Computed values

[r2SCAN on HSE06 geometries] wurtzite GaN, F_i–Cd_Ga, charge -1, spin 1/2, about C1 symmetry, nucleus: Ga with 4 N at 1.93 to 1.95 Å, 4.54 Å from the atom with the most spin (remark: the isotropic part lacks core polarization; in a test radical the isotropic part was over 25% off the all-electron value): isotropic hf interaction constant a of ⁶⁹Ga = 10.7 MHz, anisotropic part (A∥ − a_iso)/2 of the ⁶⁹Ga hyperfine interaction = 4.93 MHz
[r2SCAN on HSE06 geometries] β-Ga2O3 (C2/m, #12), Zn_Ga–Fe_Ga, charge -1, spin 5/2, on the Ga site with 4 O at a mean 1.84 Å and the Ga site with 6 O at a mean 2.00 Å, about C1 symmetry, nucleus: Ga with 6 O at 1.89 to 2.09 Å, 3.02 Å from the atom with the most spin (remark: the isotropic part lacks core polarization; in a test radical the isotropic part was over 25% off the all-electron value): isotropic hf interaction constant a of ⁶⁹Ga = 9.83 MHz, anisotropic part (A∥ − a_iso)/2 of the ⁶⁹Ga hyperfine interaction = 0.89 MHz
[DD-PBE0 on HSE06 geometries] 3C-GaP, Ga_P, charge +1, spin 3/2, about Td symmetry, nucleus: Ga with 4 P at 2.35 to 2.37 Å, 5.97 Å from the atom with the most spin, mean of 12 alike (remark: the ground state is unsure; the isotropic part lacks core polarization): isotropic hf interaction constant a of ⁶⁹Ga = 11.8 MHz, anisotropic part (A∥ − a_iso)/2 of the ⁶⁹Ga hyperfine interaction = 2.01 MHz
[DD-PBE0 on HSE06 geometries] cubic GaAs, V_Ga–Si_As, charge -1, spin 1/2, about Cs symmetry, nucleus: Ga with 4 As at 2.45 to 2.48 Å, 6.04 Å from the atom with the most spin, mean of 2 alike (remark: this charge is never the stable one; the isotropic part lacks core polarization): isotropic hf interaction constant a of ⁶⁹Ga = 64.2 MHz, anisotropic part (A∥ − a_iso)/2 of the ⁶⁹Ga hyperfine interaction = 4.60 MHz